DFT results

Formula & Case & Method & Mean length of the bonds involved in the stretch [angstrom] \\
\hline
(101) surface of α-cristobalite SiO₂ with 4.9 Q³ silanols/nm² & band of the O-C stretch of CH3 bonded to O (mixed with the Hf-O stretch of O bonded to C and Hf; the highest in wavenumber of 3 such; one mode per cell) at the reacting site before the step O-Hf(OMe)3* + H2S → O-Hf(OMe)2(SH)* + MeOH (earlier: Hf(OMe)4 monomer binds at O-H and loses OMe as MeOH), supercell cross-section 1.6 nm² & GGA-PBEsol & 1.395 \\